Q: What does PET-OMAD-S (machine-learned potential) give for MoPt2-type VPt2 (Immm) (-1.5% biaxial strain in the (010) plane)?
A: The ΔE vs. the undeformed cell is 6.561 meV/atom and the avg. in-plane stress (+ = tension) is -5.087 GPa.

Task: estimate the DFT (PBEsol) result for Ir₄Co (No. 87).
Answer: magnetic moment 0.29 μB per atom